1. Si0.8Al0.2O1.9/GaN heterojunction: dielectric-dependent PBE0 (remark: a learned potential made the glass) computed insulator bandgap Eg 8.98 eV
2. Al0.7Y0.3O0.91N0.39/4H-SiC heterojunction: dielectric-dependent PBE0 (remark: a learned potential made the glass) computed insulator bandgap Eg 5.01 eV
3. Mg2Ta2O7/GaN heterojunction: dielectric-dependent PBE0 (remark: a learned potential made the glass) computed insulator bandgap Eg 6.29 eV
4. Si0.6Al0.4O1.1N0.47/4H-SiC heterojunction: dielectric-dependent PBE0 (remark: a learned potential made the glass) computed insulator bandgap Eg 6.28 eV
5. Al0.5Y0.5O1.09N0.27/4H-SiC heterojunction: dielectric-dependent PBE0 (remark: a learned potential made the glass) computed insulator bandgap Eg 4.89 eV
6. Ga0.6Zr0.4O1.7/4H-SiC heterojunction: dielectric-dependent PBE0 (remark: a learned potential made the glass) computed insulator bandgap Eg 5.29 eV
7. Nb2O5/GaN heterojunction: dielectric-dependent PBE0 (remark: a learned potential made the glass) computed insulator bandgap Eg 5.27 eV
8. Ta0.7P0.3O2.5/GaN heterojunction: dielectric-dependent PBE0 (remark: a learned potential made the glass) computed insulator bandgap Eg 6.08 eV
9. Ta0.6Nd0.4O2.1/4H-SiC heterojunction: dielectric-dependent PBE0 (remark: a learned potential made the glass; 4f levels left out) computed insulator bandgap Eg 5.82 eV
10. Sc0.8Hf0.2O1.6/4H-SiC heterojunction: dielectric-dependent PBE0 (remark: a learned potential made the glass) computed insulator bandgap Eg 5.97 eV
11. amorphous Al0.5Mg0.5O0.76N0.33 on GaN: dielectric-dependent PBE0 (remark: a learned potential made the glass) computed insulator bandgap Eg 4.75 eV
12. Ti2Y2O7/4H-SiC heterojunction: dielectric-dependent PBE0 (remark: a learned potential made the glass) computed insulator bandgap Eg 5.22 eV
13. Al0.5La0.5O1.09N0.27/4H-SiC heterojunction: dielectric-dependent PBE0 (remark: a learned potential made the glass) computed insulator bandgap Eg 4.51 eV
14. Si2Ta2O9/4H-SiC heterojunction: dielectric-dependent PBE0 (remark: a learned potential made the glass) computed insulator bandgap Eg 6.76 eV
15. TiO2/4H-SiC heterojunction: dielectric-dependent PBE0 (remark: a learned potential made the glass) computed insulator bandgap Eg 4.66 eV
16. HfSiO4/GaN heterojunction: dielectric-dependent PBE0 (remark: a learned potential made the glass) computed insulator bandgap Eg 7.56 eV
17. Ta0.9Zr0.1O1.49N0.64/4H-SiC heterojunction: dielectric-dependent PBE0 (remark: a learned potential made the glass) computed insulator bandgap Eg 3.83 eV
18. amorphous La0.6Si0.4O1.03N0.44 on 4H-SiC: dielectric-dependent PBE0 (remark: a learned potential made the glass) computed insulator bandgap Eg 4.41 eV
19. amorphous Al1O1.29N0.14 on GaN: dielectric-dependent PBE0 (remark: a learned potential made the glass) computed insulator bandgap Eg 6.48 eV
20. BeZrO3/4H-SiC heterojunction: dielectric-dependent PBE0 (remark: a learned potential made the glass) computed insulator bandgap Eg 6.05 eV
21. Y0.6Si0.4O1.7/GaN heterojunction: dielectric-dependent PBE0 (remark: a learned potential made the glass) computed insulator bandgap Eg 6.91 eV
22. Ta0.6Ge0.4O1.67N0.42/4H-SiC heterojunction: dielectric-dependent PBE0 (remark: a learned potential made the glass) computed insulator bandgap Eg 4.78 eV
23. AlBO3/GaN heterojunction: dielectric-dependent PBE0 (remark: a learned potential made the glass) computed insulator bandgap Eg 8.48 eV
24. Sr2Y2O5/4H-SiC heterojunction: dielectric-dependent PBE0 (remark: a learned potential made the glass) computed insulator bandgap Eg 5.11 eV
25. Hf2Ta2O9/GaN heterojunction: dielectric-dependent PBE0 (remark: a learned potential made the glass) computed insulator bandgap Eg 5.88 eV
26. La0.5Y0.5O0.91N0.39/4H-SiC heterojunction: dielectric-dependent PBE0 (remark: a learned potential made the glass) computed insulator bandgap Eg 3.16 eV
27. AlN/4H-SiC heterojunction: dielectric-dependent PBE0 (remark: a learned potential made the glass) computed insulator bandgap Eg 3.64 eV
28. amorphous SiO2 on GaN: dielectric-dependent PBE0 (remark: a learned potential made the glass) computed insulator bandgap Eg 9.83 eV
29. Ca2Ta2O7/4H-SiC heterojunction: dielectric-dependent PBE0 (remark: a learned potential made the glass) computed insulator bandgap Eg 6.34 eV
30. Si0.7Al0.3O1.85/GaN heterojunction: dielectric-dependent PBE0 (remark: a learned potential made the glass) computed insulator bandgap Eg 8.94 eV
31. Sr2Ta2O7/4H-SiC heterojunction: dielectric-dependent PBE0 (remark: a learned potential made the glass) computed insulator bandgap Eg 6.27 eV
32. Al0.6Si0.4O1.7/GaN heterojunction: dielectric-dependent PBE0 (remark: a learned potential made the glass) computed insulator bandgap Eg 8.14 eV